{"formula": "monoclinic HfO2", "case": "defect pair of Al on the Hf site and Ba on the Hf site (Al(Hf)–Ba(Hf))", "xc": "r2SCAN", "remark": "the host may rearrange around Al_Hf–Ba_Hf(-1)", "charge-state transition level (−1/−3) referenced to the VBM [eV]": 1.51}
{"formula": "Mg0.246Ca0.754O", "sg": "Fm-3m, #225", "case": "statistically disordered mixed crystal", "xc": "r2SCAN", "formation energy from the elements [eV atom⁻¹]": -3.08}
{"formula": "Cu2 Mg1 O4", "sg": "I4_1/a, #88", "case": "C on the O site (C(O)), in equilibrium with the phases into which the crystal would decompose", "xc": "r2SCAN with HSE06 band edges", "remark": "further charges may be stable", "defect formation energy of the +3 charge state for EF at the valence band edge [eV]": 4.22, "defect formation energy of the +2 charge state for EF at the valence band edge [eV]": 5.41, "defect formation energy of the +1 charge state for EF at the valence band edge [eV]": 6.53}
{"formula": "L21 Ru2NbAl", "case": "neutral vacant Ru site (Va(Ru)), Ru-rich", "xc": "r2SCAN", "formation enthalpy [eV]": 2.73}
{"formula": "orthorhombic SrGe2(100) surface", "case": "terminated by Sr over Ge, from the bulk band edges", "xc": "r2SCAN", "VBM depth below vacuum [eV]": 2.88}
{"formula": "zincblende GaAs", "case": "interstitial Mg (Mg(i)) diffusion, 2+ charge state", "xc": "HSE06", "three-dimensional migration energy [eV]": 0.87}
{"formula": "Cd2 Mg2 Se3 Te1", "sg": "C2, #5", "case": "vacant Te site (Va(Te))", "xc": "r2SCAN+rVV10 with HSE06 band edges", "remark": "further charges may be stable", "charge-state transition level (+2/0) referenced to the VBM [eV]": 1.15, "charge-state transition level (+2/0) under the CBM [eV]": 1.23}
{"formula": "Mg1 O1", "sg": "Fm-3m, #225", "case": "defect pair of F on the O site and H at an interstitial site (F(O)–H(i))", "xc": "r2SCAN", "complex binding energy for (F(O)-H(i))^•• from F(O)^• + H(i)^• (positive means attraction) [eV]": -0.39, "complex binding energy for (F(O)-H(i))^× from F(O)^• + H(i)′ (positive means attraction) [eV]": 1.92}